monoclinic Bi4Sb4Se6Te5S (Pm) / PBE+D3(BJ) / energy of mixing ΔE_mix (reference states: Bi2Sb2Se3Te3 and Bi2Sb2Se3S3, both in space group R3m): -3.024 meV per atom